Relaxed structures from a DFT study of these cases:
- a Si vacancy with added H near the interface of Si4O5N2 on Si(001)
- a Si vacancy near the interface of Si4O5N2 on Si(001)

They can include metastable forms and reference structures, such as a clean host or a free molecule. Learned potentials proposed many of the starting structures, and made any amorphous part.

A periodic cell (H7N22O54Si153, net moment 1 μB), relaxed in r2SCAN:
236
Lattice="11.5491 0 0 0 11.5491 0 -0.5436 -0.5228 28.8671" pbc="T T T"
O 10.914 7.286 0.11
O 3.314 11.335 0.331
O 0.413 11.364 0.31
Si 9.305 3.836 0.535
Si 10.316 11.415 0.507
O 5.157 6.04 0.599
Si 4.957 11.262 0.623
Si 2.19 3.582 0.671
Si 4.586 7.553 0.658
Si 5.174 3.294 0.823
Si 9.485 7.453 0.973
Si 2.289 7.611 1.029
Si 1.861 11.37 1.134
Si 9.581 1.797 1.809
O 5.574 8.09 1.84
Si 5.485 5.244 2.037
Si 1.819 5.549 2.042
Si 9.581 9.578 1.966
Si 5.497 1.472 2.137
Si 9.412 5.519 2.199
Si 1.861 1.845 2.251
Si 5.56 9.681 2.29
Si 1.848 9.447 2.401
Si 7.602 1.738 3.268
Si 11.373 1.874 3.419
Si 7.423 5.61 3.404
Si 11.424 5.576 3.429
Si 7.643 9.667 3.399
Si 3.68 5.579 3.524
Si 11.365 9.471 3.527
Si 3.724 1.74 3.651
Si 3.725 9.593 3.761
Si 7.528 3.669 4.745
Si 7.531 7.618 4.706
Si 11.393 -0.081 4.798
Si 7.613 -0.046 4.833
Si 11.387 7.513 4.819
Si 3.735 3.705 4.938
Si 11.408 3.722 4.865
Si 3.735 7.535 4.891
Si 3.684 -0.076 5.088
Si 9.442 7.552 6.141
Si 9.511 -0.08 6.21
Si 5.683 3.697 6.245
Si 9.451 3.726 6.174
Si 1.768 7.555 6.197
Si 5.681 7.577 6.202
Si 1.699 -0.087 6.277
Si 5.704 -0.086 6.271
Si 1.775 3.707 6.251
Si 9.489 9.496 7.517
Si 1.759 1.813 7.64
Si 9.503 1.825 7.589
Si 1.781 5.654 7.595
Si 5.692 5.654 7.583
Si 9.463 5.656 7.552
Si 1.745 9.494 7.551
Si 5.667 9.499 7.582
Si 5.686 1.812 7.659
Si -0.156 5.669 8.948
Si 3.732 5.667 8.939
Si -0.153 9.507 8.923
Si 3.685 9.518 8.889
Si 7.602 9.503 8.932
Si -0.147 1.819 8.995
Si 3.71 1.799 8.963
Si 7.625 1.815 9.007
Si 7.591 5.664 8.971
Si -0.133 -0.137 10.329
Si 3.691 -0.144 10.299
Si 7.607 -0.144 10.334
Si -0.131 3.747 10.331
Si 3.718 3.731 10.311
Si -0.129 7.619 10.309
Si 3.696 7.625 10.285
Si 7.609 7.6 10.319
Si 7.633 3.758 10.351
Si 5.63 -0.143 11.625
Si 5.668 3.718 11.634
Si 5.641 7.675 11.609
Si 9.524 -0.152 11.732
Si 1.792 -0.144 11.714
Si 1.79 3.738 11.696
Si 1.784 7.605 11.703
Si 9.534 7.629 11.705
Si 9.551 3.769 11.751
Si 5.635 5.717 12.858
Si 5.625 1.763 12.975
Si 1.764 1.802 13.06
Si 9.475 1.794 13.055
Si 1.792 5.666 13.064
Si 9.689 5.742 13.082
Si 1.829 9.501 13.137
Si 5.689 9.556 13.07
Si 9.537 9.494 13.165
Si 7.604 5.809 14.081
Si 3.78 5.71 14.299
Si 7.509 1.728 14.375
Si -0.18 1.788 14.433
Si 3.732 1.846 14.364
Si 3.802 9.526 14.474
Si 7.587 9.648 14.523
Si -0.072 9.457 14.569
Si 0.025 5.715 14.661
Si 7.332 3.858 15.265
Si 7.558 7.586 15.612
Si 3.688 3.806 15.688
Si -0.215 -0.132 15.83
Si 3.746 -0.043 15.758
Si 3.903 7.546 15.772
Si -0.289 3.65 15.867
Si 7.605 -0.005 16.064
Si 0.055 7.706 16.205
H 2.684 7.38 16.594
Si 9.019 3.854 16.765
Si 5.645 4.45 16.8
Si 1.769 -0.218 16.948
H 1.852 1.799 16.95
Si 5.815 6.798 16.94
Si 9.455 7.14 16.865
Si 1.77 3.332 16.972
Si 5.537 -0.025 17.283
N 9.156 5.45 17.381
Si 9.624 -0.082 17.509
O 0.885 8.047 17.667
O 8.259 2.765 17.81
O 5.263 10.099 18.112
N 5.589 1.324 18.443
O 6.005 3.941 18.352
O 2.015 3.715 18.547
O 6.174 6.957 18.531
O 9.393 10.161 18.461
O 10.128 1.069 18.586
Si 6.847 2.579 18.626
N 9.659 7.566 18.55
Si 9.522 5.915 18.96
O 3.121 8.678 19.121
Si 1.745 -0.051 19.248
Si 1.477 8.402 19.182
O 10.908 5.211 19.412
Si 4.234 9.864 19.376
Si 9.271 8.908 19.495
N 3.453 -0.138 19.575
Si 4.461 1.261 19.799
N 0.978 9.992 19.842
N 0.97 1.49 19.875
Si 7.014 7.006 19.918
Si 1.877 3.026 20.019
N 7.676 8.61 20.043
Si 10.799 1.312 20.058
O 7.332 2.278 20.13
N 8.315 5.822 20.136
O 1.107 7.082 20.168
N 3.417 2.486 20.584
Si 0.316 5.67 20.641
O 5.198 9.546 20.654
O 7.38 -0.376 20.768
O 10.255 9.044 20.825
O 10.086 2.498 20.91
O 1.266 4.32 20.898
O 10.568 0.01 20.982
H 6.009 6.787 20.957
Si 6.793 9.68 21.02
Si -0.151 10.178 21.137
Si 6.962 1.128 21.238
N 5.28 1.096 21.357
Si 8.932 5.613 21.724
N 10.69 5.884 21.945
H 2.804 0.51 22.097
Si 3.802 1.582 22.082
Si 9.182 2.64 22.273
O 8.559 4.13 22.259
O 7.946 1.583 22.441
O 8.04 6.704 22.531
O 7.076 9.249 22.573
O 0.621 10.32 22.578
Si 7.135 7.796 23.297
O 5.573 7.329 23.382
O 3.894 2.036 23.647
O 10.101 2.439 23.576
H 1.288 4.826 23.639
Si 10.924 6.18 23.642
O 10.755 7.767 23.994
Si 1.011 10.855 24.093
H 7.018 4.401 24.314
N 0.819 5.477 24.256
O 3.193 8.077 24.336
O 2.504 -0.093 24.376
O 9.613 5.56 24.404
O 0.02 0.512 24.503
Si 4.662 7.49 24.705
Si 3.559 1.026 24.921
Si 10.493 1.637 24.917
N 7.79 7.762 24.884
N 7.072 4.967 25.149
N 0.854 9.468 25.082
Si 8.352 6.1 25.279
Si 10.877 8.746 25.289
O 4.909 0.277 25.411
O 4.55 6.024 25.424
O 9.762 9.904 25.416
Si 2.162 8.488 25.54
O 9.232 0.911 25.631
N 5.345 8.628 25.807
O -0.461 2.721 25.95
Si 1.316 5.532 25.916
Si 7.029 8.84 26.014
N 7.26 10.561 26.021
O 3.016 1.928 26.15
Si 5.711 5.145 26.175
O 1.787 7.054 26.205
Si 8.895 11.003 26.25
O 2.439 4.441 26.347
Si 5.922 -0.071 26.648
O 10.87 7.885 26.652
O 2.92 9.363 26.659
N 5.077 3.669 26.79
N 8.845 6.161 26.903
Si 3.379 3.285 27.002
N -0.029 5.228 26.955
Si 4.426 9.112 27.165
O 6.483 1.306 27.302
Si -0.404 3.586 27.311
O 6.282 6.027 27.424
Si 10.44 6.494 27.374
O 7.435 8.382 27.527
O 9.23 10.977 27.842
Si 6.056 2.755 27.932
Si 7.618 6.8 27.928
N 5.08 10.55 27.868
O 0.681 2.853 28.247
O 9.822 3.541 28.206
O 4.378 7.904 28.222
O 7.391 3.457 28.516
H 1.21 7.326 28.545
N 3.17 3.008 28.724

A periodic cell (H7N22O54Si153, charge +1), relaxed in r2SCAN:
236
Lattice="11.5491 0 0 0 11.5491 0 -0.5436 -0.5228 28.8671" pbc="T T T"
O 10.92 7.3 0.151
O 0.395 11.325 0.298
O 3.308 11.304 0.327
Si 10.3 11.412 0.486
Si 2.203 3.548 0.622
Si 9.306 3.847 0.578
O 5.17 6.014 0.59
Si 4.581 7.521 0.65
Si 4.952 11.241 0.625
Si 5.212 3.282 0.81
Si 9.473 7.433 0.988
Si 2.277 7.57 1.004
Si 1.846 11.33 1.114
Si 9.559 1.778 1.803
O 5.548 8.055 1.851
Si 9.543 9.565 1.948
Si 5.476 5.223 2.036
Si 1.786 5.505 2.005
Si 5.484 1.452 2.123
Si 1.833 1.814 2.21
Si 9.365 5.512 2.235
Si 5.529 9.647 2.292
Si 1.814 9.399 2.375
Si 7.58 1.7 3.255
Si 11.351 1.836 3.399
Si 11.397 5.534 3.417
Si 7.382 5.589 3.425
Si 7.613 9.63 3.389
Si 3.639 5.533 3.493
Si 11.328 9.428 3.503
Si 3.689 1.702 3.615
Si 3.68 9.539 3.74
Si 7.488 3.623 4.731
Si 7.487 7.587 4.709
Si 7.574 -0.088 4.815
Si 11.344 7.469 4.805
Si 11.352 11.421 4.774
Si 3.686 3.659 4.905
Si 11.368 3.676 4.85
Si 3.687 7.48 4.869
Si 3.63 11.426 5.044
Si 9.396 7.492 6.135
Si 5.63 3.638 6.207
Si 1.732 3.651 6.228
Si 9.404 3.666 6.158
Si 1.722 7.498 6.18
Si 5.626 7.518 6.184
Si 1.653 11.404 6.246
Si 5.646 11.396 6.218
Si 9.466 11.41 6.19
Si 9.403 5.587 7.543
Si 1.692 9.439 7.524
Si 5.6 9.444 7.544
Si 9.433 9.437 7.503
Si 1.705 1.749 7.604
Si 5.61 1.736 7.592
Si 9.442 1.76 7.571
Si 1.728 5.591 7.573
Si 5.633 5.583 7.552
Si 3.658 1.718 8.913
Si 7.52 1.722 8.945
Si 3.679 5.588 8.913
Si 11.339 5.587 8.927
Si 7.522 9.434 8.899
Si 11.342 9.444 8.897
Si 3.629 9.458 8.859
Si 11.35 1.742 8.958
Si 7.515 5.567 8.956
Si 3.634 7.556 10.24
Si 3.662 3.634 10.264
Si 7.509 3.627 10.31
Si -0.191 3.654 10.302
Si 7.513 7.521 10.275
Si 11.352 7.544 10.268
Si -0.193 11.345 10.303
Si 3.633 11.341 10.268
Si 7.515 11.333 10.297
Si 5.549 -0.208 11.623
Si 1.752 3.61 11.649
Si 9.439 7.543 11.63
Si 5.55 7.603 11.6
Si 1.742 -0.21 11.679
Si 5.56 3.605 11.65
Si 9.436 3.583 11.651
Si 1.727 7.522 11.65
Si 9.433 11.336 11.667
Si 5.52 5.637 12.84
Si 9.491 5.563 12.87
Si 5.535 1.656 13.033
Si 1.724 5.552 12.958
Si 1.728 1.702 13.071
Si 9.433 1.673 13.069
Si 1.765 9.423 13.071
Si 9.416 9.437 13.058
Si 5.622 9.481 13.069
Si 7.495 5.737 14.032
Si -0.205 5.399 14.307
Si 3.643 5.597 14.332
Si 7.46 1.683 14.382
Si -0.2 9.374 14.394
Si -0.19 1.606 14.462
Si 3.644 1.674 14.464
Si 3.701 9.489 14.492
Si 7.524 9.626 14.512
Si 7.302 3.826 15.277
Si 7.492 7.539 15.54
Si -0.156 7.343 15.554
Si 3.648 3.689 15.726
Si 3.979 7.487 15.676
Si 11.223 3.526 15.815
Si -0.185 11.21 15.87
Si 3.613 -0.209 15.96
Si 7.589 -0.017 16.076
H 1.02 7.205 16.467
Si 9.032 3.856 16.744
Si 5.614 4.401 16.82
Si 9.436 7.103 16.791
Si 1.725 3.24 16.995
Si 5.797 6.742 16.987
H 1.771 1.737 17.056
Si 5.55 -0.032 17.347
Si 1.635 10.732 17.281
N 9.203 5.442 17.383
Si 9.66 -0.04 17.495
O 8.297 2.757 17.779
O 1.521 9.108 17.853
O 5.385 10.142 18.275
N 5.644 1.377 18.436
O 6.053 3.968 18.369
N 9.742 7.64 18.432
O 10.246 1.132 18.522
O 2.002 3.756 18.527
O 6.312 7.002 18.504
O 9.432 10.246 18.484
Si 6.908 2.605 18.624
Si 9.623 5.99 18.929
O 11.03 5.352 19.393
Si 1.828 0.067 19.453
Si 1.752 8.701 19.464
Si 9.364 8.956 19.457
N 3.559 -0.02 19.628
O 3.39 8.743 19.572
Si 4.416 10.002 19.599
Si 4.546 1.389 19.817
N 1.035 1.605 19.941
Si 7.114 7.087 19.926
Si 10.852 1.395 20.03
Si 1.945 3.146 20.041
O 7.422 2.339 20.118
N 8.439 5.93 20.128
O 1.193 7.255 20.103
N 7.777 8.686 20.055
N 1.201 10.162 20.241
N 3.49 2.602 20.598
Si 0.423 5.827 20.629
O 7.552 -0.266 20.84
O 10.359 9.111 20.777
O 10.573 0.096 20.941
O 10.139 2.588 20.867
O 1.385 4.486 20.884
H 6.082 6.858 20.936
O 5.391 9.756 20.864
Si 7 9.784 21.109
Si 7.058 1.228 21.265
Si -0.151 10.294 21.267
N 5.375 1.225 21.363
Si 9.049 5.711 21.722
N 10.802 6.004 21.943
H 2.892 0.597 22.095
Si 3.887 1.674 22.101
Si 9.285 2.723 22.267
O 8.7 4.225 22.254
O 8.011 1.724 22.469
O 8.118 6.767 22.523
O 7.317 9.323 22.639
O 0.403 10.472 22.783
Si 7.244 7.856 23.328
O 5.66 7.454 23.364
O 10.232 2.433 23.535
O 3.971 2.083 23.674
H 1.356 4.857 23.67
Si 11.008 6.237 23.663
O 10.84 7.813 24.04
Si 0.997 10.95 24.24
H 7.099 4.407 24.294
N 0.883 5.509 24.282
O 3.243 8.111 24.341
O 2.523 -0.035 24.363
O 9.685 5.604 24.393
Si 4.723 7.524 24.684
O 0.099 0.626 24.779
Si 3.594 1.057 24.928
N 7.861 7.768 24.919
Si 10.474 1.709 24.962
N 7.143 4.967 25.135
N 0.901 9.521 25.166
O 4.624 6.028 25.346
Si 8.42 6.103 25.288
Si 10.924 8.791 25.339
O 4.919 0.273 25.429
O 9.805 9.951 25.419
O 9.178 0.946 25.567
Si 2.217 8.526 25.554
N 5.398 8.616 25.83
Si 1.367 5.573 25.946
O 10.892 2.864 25.993
Si 7.078 8.837 26.041
N 7.279 10.557 26.026
O 3.04 1.962 26.145
Si 5.761 5.148 26.136
O 1.83 7.098 26.219
Si 8.902 11.041 26.227
O 2.497 4.489 26.369
Si 5.94 -0.08 26.659
O 10.882 7.934 26.704
O 2.987 9.393 26.667
N 5.119 3.68 26.775
N 8.895 6.151 26.918
Si 3.42 3.309 27.001
N 0.03 5.284 26.998
Si 4.477 9.097 27.182
O 6.499 1.299 27.302
Si -0.393 3.657 27.361
O 6.312 6.032 27.394
Si 10.475 6.53 27.411
O 7.481 8.377 27.553
O 9.238 11.043 27.82
Si 6.101 2.762 27.911
Si 7.647 6.784 27.925
N 5.12 10.535 27.893
O 0.749 2.835 28.15
O 4.394 7.882 28.228
O 7.474 3.44 28.438
O 9.952 3.668 28.413
H 1.217 7.299 28.517
N 3.207 3.001 28.719

A periodic cell (H7N22O54Si153, charge +2, net moment 1 μB), relaxed in r2SCAN:
236
Lattice="11.5491 0 0 0 11.5491 0 -0.5436 -0.5228 28.8671" pbc="T T T"
O 10.912 7.285 0.109
O 3.312 11.333 0.346
O 0.41 11.36 0.324
Si 9.302 3.833 0.529
Si 10.312 11.414 0.505
O 5.156 6.035 0.603
Si 4.957 11.263 0.621
Si 2.187 3.576 0.672
Si 4.588 7.55 0.657
Si 5.172 3.288 0.819
Si 9.482 7.449 0.969
Si 2.289 7.606 1.028
Si 1.857 11.367 1.14
Si 9.577 1.797 1.813
O 5.577 8.09 1.837
Si 5.486 5.239 2.038
Si 1.818 5.545 2.05
Si 9.573 9.573 1.967
Si 5.5 1.471 2.144
Si 9.413 5.515 2.198
Si 1.856 1.844 2.266
Si 5.559 9.676 2.297
Si 1.842 9.435 2.409
Si 7.604 1.736 3.272
Si 11.365 1.874 3.424
Si 7.425 5.607 3.403
Si 11.42 5.573 3.429
Si 7.642 9.667 3.405
Si 3.679 5.572 3.525
Si 11.355 9.476 3.528
Si 3.724 1.735 3.655
Si 3.718 9.589 3.764
Si 7.529 3.668 4.748
Si 7.532 7.615 4.704
Si 11.388 -0.082 4.809
Si 7.614 -0.048 4.84
Si 11.388 7.512 4.82
Si 3.735 3.702 4.944
Si 11.404 3.723 4.873
Si 3.738 7.526 4.892
Si 3.686 -0.084 5.095
Si 9.439 7.555 6.141
Si 9.505 -0.077 6.224
Si 5.686 3.698 6.246
Si 9.447 3.728 6.181
Si 1.767 7.557 6.194
Si 5.683 7.576 6.2
Si 1.696 -0.085 6.281
Si 5.707 -0.088 6.274
Si 1.774 3.709 6.252
Si 9.49 9.493 7.523
Si 1.762 1.816 7.642
Si 9.501 1.83 7.602
Si 1.785 5.657 7.593
Si 5.693 5.656 7.582
Si 9.464 5.661 7.555
Si 1.75 9.493 7.55
Si 5.671 9.495 7.582
Si 5.688 1.812 7.659
Si -0.154 5.676 8.945
Si 3.735 5.672 8.937
Si -0.151 9.507 8.923
Si 3.689 9.517 8.886
Si 7.598 9.5 8.941
Si -0.144 1.825 8.998
Si 3.715 1.804 8.96
Si 7.616 1.825 9.017
Si 7.588 5.675 8.976
Si -0.123 -0.137 10.324
Si 3.701 -0.141 10.289
Si 7.609 -0.145 10.333
Si 3.724 3.737 10.305
Si -0.126 3.757 10.328
Si -0.121 7.619 10.31
Si 3.703 7.627 10.284
Si 7.607 7.601 10.339
Si 7.619 3.773 10.358
Si 5.63 -0.14 11.625
Si 5.629 7.683 11.634
Si 1.806 -0.149 11.701
Si 9.53 -0.148 11.719
Si 1.799 3.747 11.688
Si 5.653 3.754 11.655
Si 9.547 3.781 11.738
Si 1.793 7.603 11.702
Si 9.544 7.635 11.713
Si 5.592 5.742 12.914
Si 1.773 1.802 13.035
Si 5.637 1.775 12.959
Si 9.468 1.803 13.03
Si 1.812 5.664 13.064
Si 9.676 5.738 13.081
Si 1.865 9.501 13.128
Si 5.688 9.57 13.086
Si 9.548 9.509 13.165
Si 7.589 5.832 14.089
Si 3.739 1.84 14.335
Si 7.516 1.747 14.363
Si -0.177 1.771 14.391
Si 3.732 5.768 14.408
Si -0.04 9.446 14.541
Si 3.807 9.466 14.513
Si 7.596 9.661 14.522
Si 0.034 5.689 14.631
Si 7.324 3.873 15.26
Si 7.575 7.609 15.619
Si 3.77 -0.048 15.726
Si 3.718 3.779 15.695
Si -0.233 -0.136 15.807
Si 11.23 3.615 15.844
Si 3.781 7.564 15.943
Si 7.625 0.019 16.046
Si 0.092 7.673 16.138
Si 9.008 3.862 16.761
Si 5.657 4.465 16.819
Si 9.486 7.143 16.845
Si 1.758 0.142 16.917
H 1.805 1.757 16.937
Si 1.755 3.422 16.939
Si 5.806 6.818 16.916
Si 5.564 0.028 17.249
N 9.181 5.455 17.364
Si 9.624 -0.072 17.508
O 0.918 8.087 17.614
O 8.274 2.773 17.814
H 3.422 8.2 18.029
O 5.31 10.132 18.082
N 5.593 1.351 18.434
O 6.027 3.962 18.369
O 2.013 3.637 18.522
O 6.171 6.977 18.515
N 9.708 7.569 18.532
O 9.416 10.166 18.456
O 10.157 1.076 18.573
Si 6.865 2.596 18.633
Si 9.539 5.917 18.946
O 3.155 8.679 18.924
Si 1.363 8.383 19.154
Si 1.761 -0.032 19.264
O 10.924 5.204 19.396
Si 4.326 9.943 19.357
Si 9.291 8.901 19.478
N 3.472 -0.132 19.558
Si 4.484 1.291 19.8
N 1.035 9.975 19.828
N 0.982 1.474 19.895
Si 7.023 7.001 19.9
Si 1.886 3.01 20.031
N 7.699 8.605 20.027
Si 10.8 1.304 20.061
O 7.351 2.267 20.128
N 8.329 5.824 20.114
O 1.11 7.077 20.138
N 3.426 2.484 20.585
Si 0.304 5.65 20.646
O 5.214 9.525 20.632
O 10.306 9.02 20.792
O 7.384 11.166 20.757
O 10.582 -0.021 20.949
O 10.101 2.483 20.918
O 1.281 4.319 20.874
H 6.016 6.789 20.939
Si 6.827 9.666 21.021
Si -0.126 10.164 21.141
Si 6.979 1.121 21.24
N 5.294 1.096 21.347
Si 8.929 5.612 21.717
N 10.694 5.878 21.938
H 2.828 0.491 22.083
Si 3.818 1.57 22.093
O 8.559 4.124 22.234
Si 9.19 2.639 22.283
O 7.962 1.571 22.441
O 8.035 6.707 22.506
O 7.084 9.239 22.566
O 0.659 10.316 22.558
Si 7.133 7.784 23.301
O 5.569 7.332 23.373
O 3.905 2.026 23.648
O 10.108 2.45 23.582
Si 10.924 6.175 23.647
H 1.219 4.738 23.678
O 10.761 7.762 23.986
Si 1.02 10.851 24.095
H 7.015 4.382 24.319
N 0.819 5.469 24.253
O 3.192 8.076 24.329
O 2.51 -0.094 24.368
O 9.6 5.555 24.382
O 0.017 0.506 24.471
Si 4.66 7.486 24.703
Si 3.563 1.018 24.93
Si 10.499 1.632 24.918
N 7.79 7.753 24.881
N 7.067 4.959 25.147
N 0.854 9.464 25.073
Si 8.349 6.088 25.279
Si 10.876 8.741 25.287
O 4.912 0.271 25.414
O 4.548 6.019 25.417
O 9.762 9.898 25.41
Si 2.162 8.483 25.535
O 9.237 0.905 25.625
N 5.345 8.622 25.805
O -0.445 2.71 25.95
Si 1.315 5.527 25.919
Si 7.03 8.834 26.014
N 7.262 10.555 26.021
O 3.012 1.923 26.15
Si 5.705 5.139 26.173
O 1.781 7.05 26.196
Si 8.897 10.998 26.247
O 2.435 4.434 26.348
O 10.869 7.876 26.646
Si 5.927 -0.076 26.652
O 2.918 9.36 26.655
N 5.073 3.663 26.79
N 8.845 6.151 26.901
Si 3.377 3.28 27.002
N -0.03 5.22 26.958
Si 4.424 9.107 27.162
O 6.487 1.3 27.305
Si -0.405 3.578 27.312
O 6.278 6.023 27.421
Si 10.439 6.488 27.373
O 7.438 8.375 27.525
O 9.235 10.975 27.839
Si 6.055 2.75 27.929
Si 7.616 6.792 27.924
N 5.078 10.545 27.87
O 9.814 3.527 28.194
O 4.373 7.902 28.222
O 0.673 2.845 28.257
O 7.383 3.458 28.523
H 1.206 7.322 28.545
N 3.166 3 28.727

A periodic cell (H7N22O54Si153, net moment 1 μB), relaxed in r2SCAN:
236
Lattice="11.5491 0 0 0 11.5491 0 -0.5436 -0.5228 28.8671" pbc="T T T"
O 10.91 7.312 0.161
O 3.31 11.334 0.326
O 0.396 11.356 0.302
Si 10.302 11.427 0.5
Si 2.2 3.568 0.638
Si 9.304 3.862 0.584
O 5.161 6.035 0.591
Si 4.952 11.262 0.63
Si 4.579 7.544 0.651
Si 5.209 3.299 0.827
Si 9.464 7.459 1
Si 2.275 7.599 1.004
Si 1.849 11.359 1.118
Si 9.557 1.797 1.813
O 5.551 8.078 1.847
Si 5.474 5.248 2.039
Si 1.785 5.535 2.004
Si 9.545 9.589 1.962
Si 5.486 1.469 2.134
Si 1.834 1.838 2.221
Si 9.367 5.533 2.237
Si 5.531 9.67 2.292
Si 1.816 9.428 2.373
Si 7.579 1.726 3.268
Si 11.351 1.863 3.408
Si 7.381 5.614 3.427
Si 11.401 5.565 3.418
Si 7.61 9.661 3.398
Si 3.638 5.566 3.49
Si 11.336 9.458 3.509
Si 3.691 1.731 3.623
Si 3.682 9.569 3.737
Si 7.485 3.654 4.738
Si 7.487 7.616 4.711
Si 7.569 -0.057 4.829
Si 11.35 7.499 4.805
Si 11.357 11.45 4.781
Si 3.686 3.696 4.901
Si 11.373 3.709 4.851
Si 3.687 7.512 4.864
Si 3.632 11.452 5.044
Si 9.402 7.53 6.13
Si 9.47 -0.104 6.194
Si 1.74 3.686 6.228
Si 5.621 3.68 6.21
Si 9.409 3.704 6.156
Si 1.728 7.528 6.18
Si 5.622 7.555 6.183
Si 5.636 11.433 6.231
Si 1.663 11.432 6.25
Si 9.408 5.629 7.537
Si 1.701 9.466 7.525
Si 9.436 9.472 7.503
Si 1.722 1.783 7.601
Si 5.584 1.784 7.596
Si 9.45 1.801 7.565
Si 1.734 5.625 7.576
Si 5.627 5.628 7.555
Si 5.596 9.476 7.551
Si 7.511 1.778 8.909
Si 11.372 1.783 8.945
Si 3.678 5.628 8.928
Si 7.518 5.629 8.943
Si 11.343 5.63 8.922
Si 3.628 9.481 8.876
Si 7.524 9.47 8.894
Si 11.352 9.476 8.892
Si 3.645 1.763 8.955
Si 7.498 -0.151 10.248
Si -0.17 -0.163 10.283
Si 3.632 -0.187 10.29
Si -0.174 3.693 10.287
Si 3.649 3.695 10.31
Si 7.504 3.683 10.266
Si -0.193 7.583 10.269
Si 3.637 7.584 10.272
Si 7.513 7.569 10.288
Si 5.57 -0.191 11.615
Si 9.426 -0.134 11.581
Si 9.433 3.622 11.585
Si 5.593 3.673 11.642
Si 5.559 7.628 11.625
Si 9.451 7.597 11.631
Si 1.738 -0.193 11.709
Si 1.723 3.716 11.703
Si 1.715 7.558 11.671
Si 9.491 5.569 12.817
Si 5.511 5.669 12.892
Si 5.594 1.705 12.977
Si 9.419 1.726 13.004
Si 1.734 1.761 13.048
Si 9.392 9.563 12.979
Si 1.663 5.657 13.081
Si 1.748 9.429 13.123
Si 5.622 9.511 13.087
Si 7.537 5.714 14.015
Si 7.49 1.626 14.369
Si -0.215 1.713 14.389
Si 3.701 1.802 14.372
Si 11.225 5.543 14.406
Si 3.643 5.7 14.368
Si 11.269 9.441 14.368
Si 3.722 9.469 14.498
Si 7.562 9.543 14.492
Si 7.379 3.766 15.225
Si 8.014 7.465 15.515
Si 10.492 7.521 15.49
Si 3.723 3.766 15.727
Si -0.232 -0.213 15.79
Si 3.733 -0.083 15.786
Si 11.168 3.568 15.826
Si 4.141 7.522 15.782
Si 7.629 -0.118 16.067
Si 8.992 3.756 16.824
Si 5.751 4.431 16.768
Si 1.725 3.408 16.949
Si 6.169 6.775 16.869
Si 1.728 0.074 17.014
H 1.725 1.714 16.961
Si 5.564 -0.073 17.287
Si 9.697 -0.137 17.532
N 9.105 5.254 17.48
H 0.525 6.064 17.575
Si -0.098 7.418 17.563
O 8.219 2.497 17.678
O 1.13 8.411 18.04
O 5.293 10.066 18.135
O 6.079 3.898 18.314
N 5.616 1.283 18.439
O 1.998 3.619 18.536
O 6.343 6.975 18.479
O 9.685 10.082 18.479
O 10.228 1.04 18.584
Si 6.877 2.509 18.589
N 10.182 7.493 18.732
Si 9.636 5.852 18.898
Si 1.827 -0.031 19.414
O 10.972 5.108 19.529
O 3.31 8.666 19.466
Si 9.534 8.842 19.537
Si 4.387 9.889 19.492
N 3.541 -0.137 19.619
Si 1.687 8.478 19.577
Si 4.536 1.267 19.815
Si 7.162 7.046 19.878
N 1.032 1.495 19.964
N 7.886 8.629 19.971
Si 10.846 1.329 20.072
O 7.381 2.297 20.104
Si 1.937 3.022 20.066
N 8.45 5.907 20.132
N 1.156 10.067 20.143
O 1.232 7.072 20.367
N 3.493 2.488 20.593
Si 0.374 5.648 20.723
O 5.433 9.621 20.697
O 7.555 -0.324 20.753
O 10.131 2.531 20.888
O 1.377 4.319 20.948
H 6.129 6.903 20.906
O 10.591 0.057 21.024
O 10.371 9.091 20.955
Si 7.039 9.706 20.992
Si 7.055 1.154 21.228
Si -0.106 10.267 21.298
N 5.372 1.102 21.36
Si 9.016 5.65 21.72
N 10.762 5.897 22.012
H 2.91 0.505 22.128
Si 3.898 1.587 22.1
Si 9.251 2.675 22.267
O 8.636 4.163 22.25
O 8.005 1.634 22.443
O 7.304 9.26 22.542
O 8.097 6.689 22.566
O 0.564 10.454 22.761
Si 7.229 7.826 23.3
O 5.638 7.446 23.368
O 10.189 2.425 23.552
O 3.976 2.057 23.659
H 1.349 4.84 23.704
Si 10.982 6.198 23.699
O 10.831 7.786 24.06
H 7.076 4.43 24.306
N 0.874 5.495 24.312
Si 1.03 10.942 24.252
O 2.546 -0.042 24.422
O 3.228 8.113 24.353
O 9.674 5.576 24.455
O 0.094 0.611 24.737
Si 4.711 7.531 24.692
Si 3.612 1.07 24.943
N 7.845 7.779 24.904
Si 10.481 1.702 24.963
N 7.123 4.978 25.155
N 0.891 9.517 25.178
Si 8.399 6.114 25.302
Si 10.916 8.781 25.344
O 4.944 0.303 25.443
O 4.608 6.042 25.37
O 9.8 9.944 25.423
O 9.198 0.945 25.6
Si 2.209 8.526 25.57
N 5.388 8.636 25.824
O 10.937 2.85 25.989
Si 1.359 5.576 25.969
Si 7.07 8.85 26.027
N 7.282 10.571 26.026
O 3.047 1.985 26.147
Si 5.748 5.163 26.158
O 1.825 7.101 26.241
Si 8.908 11.036 26.241
O 2.492 4.502 26.4
Si 5.954 -0.062 26.673
O 10.877 7.937 26.718
O 2.98 9.402 26.675
N 5.116 3.692 26.794
N 8.875 6.172 26.934
Si 3.418 3.321 27.021
N 0.016 5.287 27.014
Si 4.476 9.117 27.182
O 6.512 1.314 27.325
Si -0.393 3.653 27.362
O 6.3 6.051 27.411
Si 10.46 6.534 27.423
O 7.467 8.397 27.545
O 9.234 11.029 27.834
Si 6.098 2.776 27.931
Si 7.633 6.811 27.939
N 5.119 10.553 27.895
O 0.746 2.845 28.168
O 4.398 7.901 28.227
O 9.932 3.647 28.387
O 7.46 3.469 28.462
H 1.209 7.331 28.52
N 3.204 3.01 28.734
